With r²SCAN, we obtain for V_Nb^0 (next to 2 Cu, 10 Nb and 2 Ni) in Cu1 Nb6 Ni1 [I4/mmm, No. 139] (32-atom simulation cell) an electronic density of states near the Fermi level (within about 0.4 eV) of 0.929 states/eV per atom.
With vdW-DF-C09, we obtain for Al substituting for Ga in Zr5Co2Ga [I4/mcm] (1 in 4) an electronic density of states near the Fermi level (within about 0.4 eV) of 1.182 states/eV per atom.
With r²SCAN, we obtain for S2 Se3 Sn6 [C2/m, No. 12] an electronic density of states near the Fermi level (within about 0.4 eV) of 0.304 states/eV per atom.
Calculations on O_i^0 in Al1 Ga1 N2 Ti4 [P-6m2, No. 187] (32-atom simulation cell) with TM yield an electronic density of states near the Fermi level (within about 0.4 eV) of 0.416 states/eV per atom.
Calculations on Fe2 Ir4 Pt3 [C2/m, No. 12] with LDA (remark: not the ground state) yield an electronic density of states near the Fermi level (within about 0.4 eV) of 1.188 states/eV per atom, a spin polarisation near the Fermi level of 2.80 % and a maximum atom-resolved spin moment of 2.384 Bohr magnetons.
With LDA, we obtain for Ag2 As1 S3 [Cm, No. 8] an electronic density of states near the Fermi level (within about 0.4 eV) of 0.396 states/eV per atom.
Calculations on ordered Ta0.25Nb0.75P [Cm, No. 8] with PBEsol (remark: doubtful: the average over energy may be far from the value at the Fermi level itself, and can even change the other way) yield an electronic density of states near the Fermi level (within about 0.4 eV) of 0.229 states/eV per atom.
With LDA, we obtain for Ir2RhPt [P4/mmm] an electronic density of states near the Fermi level (within about 0.4 eV) of 1.315 states/eV per atom.
With r²SCAN, we obtain for V_Hf^0 (15-fold site) in Hf5 Ir1 Ni2 [Fmmm, No. 69] (32-atom simulation cell) an electronic density of states near the Fermi level (within about 0.4 eV) of 0.917 states/eV per atom.
Calculations on Mo_Ta in Mg1 Ta1 Ti1 [P4/nmm, No. 129] (1/8 substitution) with r²SCAN yield an electronic density of states near the Fermi level (within about 0.4 eV) of 0.886 states/eV per atom.
With r²SCAN+rVV10, we obtain for 9M-BaIrO3 an electronic density of states near the Fermi level (within about 0.4 eV) of 0.349 states/eV per atom, a spin polarisation near the Fermi level of -37.73 % and a maximum atom-resolved spin moment of 0.594 Bohr magnetons.
Calculations on Au_In in In1 Mg5 Zn2 [Fmmm, No. 69] (1/4 substitution) with HSE06 yield an electronic density of states near the Fermi level (within about 0.4 eV) of 0.311 states/eV per atom.
Calculations on V_Ru^0 (next to 3 Ga and 6 U) in Ga1 Ru1 U1 [P31m, No. 157] (27-atom simulation cell) with LDA yield an electronic density of states near the Fermi level (within about 0.4 eV) of 1.565 states/eV per atom and a maximum atom-resolved spin moment of 0.000 Bohr magnetons.
Calculations on Cl_B in B1 W1 [C2/c, No. 15] (1/14 substitution) with SOGGA11 yield an electronic density of states near the Fermi level (within about 0.4 eV) of 0.375 states/eV per atom.
With PBEsol, we obtain for Fe_Co^0 in Co2 Fe3 [I4/mmm, No. 139] (25-atom simulation cell) an electronic density of states near the Fermi level (within about 0.4 eV) of 0.742 states/eV per atom, a spin polarisation near the Fermi level of -41.53 %, a total magnetization of the cell of 57.22 Bohr magnetons and a maximum atom-resolved spin moment of 2.728 Bohr magnetons.
Calculations on Cu1 K4 P2 [R-3m, No. 166] with N12 yield an electronic density of states near the Fermi level (within about 0.4 eV) of 0.556 states/eV per atom, a spin polarisation near the Fermi level of -26.54 % and a maximum atom-resolved spin moment of 0.163 Bohr magnetons.
With r²SCAN+SOC, we obtain for Zn_Li in La1 Li3 Nb4 O12 [Im-3, No. 204] (1/6 substitution) an electronic density of states near the Fermi level (within about 0.4 eV) of 0.239 states/eV per atom.
With HSE06, we obtain for Al1 La4 S1 Sb1 Se1 [P-1, No. 2] an electronic density of states near the Fermi level (within about 0.4 eV) of 0.377 states/eV per atom and an enthalpy of mixing ΔH_mix from the P2/m end members La4AlSbSe2 and La4AlSbS2 of 4.494 meV/atom.
Calculations on V_Sb^0 (site 2 of 2) in Ag1 Au2 In1 Sb2 [P-4m2, No. 115] (24-atom simulation cell) with GAM yield an electronic density of states near the Fermi level (within about 0.4 eV) of 0.371 states/eV per atom.
With PBEsol, we obtain for Al_Sn in Ga2 Sn1 Ti5 [Fmmm, No. 69] (1/4 substitution) an electronic density of states near the Fermi level (within about 0.4 eV) of 1.250 states/eV per atom.
With LDA, we obtain for Cl_S (site 1 of 3) in a sheet of S3 Se1 Ta1 W1 (1/18 substitution) an electronic density of states near the Fermi level (within about 0.4 eV) of 0.377 states/eV per atom.
Calculations on a neutral Ta-on-Ru antisite in Ta3Ru [Fm-3m] (32-atom cell) with PBEsol yield an electronic density of states near the Fermi level (within about 0.4 eV) of 0.655 states/eV per atom.
Calculations on Ru substituting for Fe in Fe2PtPdSi2 [P4mm] (1 in 8) with HSE06 (remark: doubtful: the cells may differ in a second way, such as a distortion that only some of them made, so their differences needn't come from the stated change) yield an electronic density of states near the Fermi level (within about 0.4 eV) of 0.231 states/eV per atom, a spin polarisation near the Fermi level of -19.96 %, a total magnetization of the cell of 18.27 Bohr magnetons and a maximum atom-resolved spin moment of 2.995 Bohr magnetons.
With HSE06, we obtain for a neutral La vacancy (next to 16 Al) in La2AgAl7 [P4mm] (40-atom cell) an electronic density of states near the Fermi level (within about 0.4 eV) of 0.260 states/eV per atom.